Be$_3$LaH$_9$ (C222$_1$, #20)
functional: r2SCAN
formation enthalpy: -0.21 eV per atom